{"formula": "gaseous Mg(EtCp)(OH)⁻", "case": "doublet, anion of: (ethylcyclopentadienyl)(hydroxo)magnesium", "xc": "ωB97X-D3(BJ)", "remark": "the ion is at best metastable", "zero-point energy [eV]": 4.149}
{"formula": "(CH3)2NNH2* on I-precovered Mo(110), 5.3 I nm⁻²", "case": "1.12 nm² cell", "xc": "optB88-vdW//rev-vdW-DF2", "remark": "the same calculation in rev-vdW-DF2 missed its lab check on clean surfaces", "E_ads (negative if bound) [eV]": -1.01, "change in adsorption energy relative to the clean surface (positive = weaker binding) [eV]": 0.79}